Formula  Symmetry  Theory  Bulk elastic modulus [GPa]
YB12 (yttrium dodecaboride)  Fm-3m, #225  r²SCAN  223
Ca3YO4  Pm-3m, #221  r²SCAN  131
Si3Se2S4  Fdd2, #43  r2SCAN+rVV10  26
Mg2CuAl3  P63/mmc, #194  GGA-PBEsol  75